DFT results

Q: What does GLLB-SC give for HfSiO4 (F-43m)?
A: The electron effective mass m* is 0.69 m0.